Calculated properties

compound & symmetry & system & functional & result \\
\hline
trigonal Al3NAs2 & P3m1, #156 & using the Ga3NAs2 cell parameters & r2SCAN & mean nearest-neighbor separation 2.191 Å; average distance from the Al site to its first coordination shell 2.287 Å \\
tetragonal Ni3Au2Zn3 & P-4m2, #115 & +1.5% strain along the [001] axis, no transverse cell relaxation & r2SCAN & mean nearest-neighbor separation 2.637 Å; d_min(Au–first shell) 2.629 Å; largest Au–ligand distance in the first coordination shell 2.726 Å \\
tetragonal Ru3PtNiAl5 & P4mm, #99 & under +4.5% shear between [001] and [100] & r2SCAN & mean nearest-neighbor separation 2.519 Å; d_min(Pt–first shell) 2.612 Å; largest Pt–ligand distance in the first coordination shell 3.004 Å \\
InGa4P5 & Cm & on the lattice of InGa4As5 & HSE06 & mean nearest-neighbor separation 2.468 Å; ⟨d⟩ from the P site to its 4 NNs 2.497 Å \\
tetragonal Ca2Cr2O5 & P4/mmm, #123 & using the Ca2Ti2O5 cell parameters & r2SCAN & mean nearest-neighbor separation 2.063 Å; ⟨d⟩ from the Cr site to its 5 NNs 1.932 Å \\
trigonal PtCu3Al6 & P3m1, #156 & +2.4% equibiaxial strain in (0001), other strain components zero & r2SCAN & mean nearest-neighbor separation 2.480 Å; d_min(Al–first shell) 2.428 Å; largest Al–ligand distance in the first coordination shell 3.118 Å \\
trigonal GeSn11 & P31m, #157 & under +3% shear between [0001] and [1-100] & r2SCAN & mean nearest-neighbor separation 2.760 Å; d_min(Ge–first shell) 2.666 Å; largest Ge–ligand distance in the first coordination shell 2.681 Å \\
BTe & Fmm2 & +2.25% shear strain between [010] and [100] & r²SCAN+rVV10 & mean nearest-neighbor separation 2.006 Å; d_min(Te–first shell) 2.302 Å; largest Te–ligand distance in the first coordination shell 2.304 Å \\
Rh4AuCd3 & P4/mmm & on the lattice of Rh4AuIn3 & r2SCAN & mean nearest-neighbor separation 2.761 Å; ⟨d⟩ from the Cd site to its 8 NNs 2.771 Å \\
tetragonal SrHgIn3 & I4mm, #107 & using the SrCuIn3 cell parameters & r2SCAN & mean nearest-neighbor separation 2.867 Å; ⟨d⟩ from the Hg site to its 5 NNs 2.770 Å \\
orthorhombic AgAlS2 & Pna21, #33 & +3% strain along the [001] axis, no transverse cell relaxation & HSE06 & mean nearest-neighbor separation 2.348 Å; d_min(Ag–first shell) 2.592 Å; largest Ag–ligand distance in the first coordination shell 2.639 Å \\
trigonal In6GaAlN8 & P3m1, #156 & +2.4% equibiaxial strain in (0001), other strain components zero & r2SCAN & mean nearest-neighbor separation 2.037 Å; d_min(N–first shell) 1.901 Å; largest N–ligand distance in the first coordination shell 2.219 Å \\
monoclinic Mg2P2O7 & P21/c, #14 & using the Fe2P2O7 cell parameters & r2SCAN & mean nearest-neighbor separation 1.619 Å; ⟨d⟩ from the Mg site to its 6 NNs 2.153 Å \\
tetragonal Ca2Au4Zn3Ga & P-4m2, #115 & -4.5% strain along the [110] axis, no transverse cell relaxation & r2SCAN & mean nearest-neighbor separation 2.648 Å; d_min(Zn–first shell) 2.482 Å; largest Zn–ligand distance in the first coordination shell 2.597 Å \\
orthorhombic FeCuGe & Cmcm, #63 & using the FeCuSi cell parameters & PBEsol & mean nearest-neighbor separation 2.342 Å; ⟨d⟩ from the Ge site to its 11 NNs 2.484 Å \\
rhombohedral GeSb2Te4 & R3m, #160 & under +2.25% shear between [1-100] and [0001] & r²SCAN+rVV10 & mean nearest-neighbor separation 2.964 Å; d_min(Ge–first shell) 2.816 Å; largest Ge–ligand distance in the first coordination shell 2.816 Å \\
InAl3BAs5 & R3m & +0.75% shear strain between [11-20] and [1-100] & r2SCAN & mean nearest-neighbor separation 2.366 Å; d_min(As–first shell) 2.078 Å; largest As–ligand distance in the first coordination shell 2.617 Å \\
monoclinic C5Cl3MnO5Sn & P21/c, #14 & +2% equibiaxial strain in (001), other strain components zero & r²SCAN+rVV10 & mean nearest-neighbor separation 1.507 Å; d_min(Mn–first shell) 1.820 Å; largest Mn–ligand distance in the first coordination shell 1.856 Å \\
Ge4Sb2S7 & R-3m & -3% uniaxial strain along [1-100], other dimensions held & r²SCAN+rVV10 & mean nearest-neighbor separation 2.625 Å; d_min(Ge–first shell) 2.626 Å; largest Ge–ligand distance in the first coordination shell 2.696 Å \\
orthorhombic Bi3NbO7 & C2221, #20 & +2.4% equibiaxial strain in (010), other strain components zero & r2SCAN & mean nearest-neighbor separation 2.141 Å; d_min(O–first shell) 1.907 Å; largest O–ligand distance in the first coordination shell 2.513 Å \\
Pd4AuCuSn4 & Pm & +3.6% uniaxial strain along [010], other dimensions held & r2SCAN & mean nearest-neighbor separation 2.676 Å; d_min(Pd–first shell) 2.597 Å; largest Pd–ligand distance in the first coordination shell 3.114 Å \\
Y6SiGe5 & C2 & on the lattice of Zr6SiGe5 & r2SCAN & mean nearest-neighbor separation 2.643 Å; ⟨d⟩ from the Y site to its 7 NNs 2.833 Å \\
orthorhombic Ti3Nb & Pmmn, #59 & under +2.25% shear between [100] and [010] & r2SCAN & mean nearest-neighbor separation 2.758 Å; d_min(Ti–first shell) 2.748 Å; largest Ti–ligand distance in the first coordination shell 3.047 Å \\
rhombohedral Fe2Ir2Pd3 & R3m, #160 & using the Fe2Co2Pd3 cell parameters & PBEsol & mean nearest-neighbor separation 2.517 Å; ⟨d⟩ from the Ir site to its 12 NNs 2.628 Å \\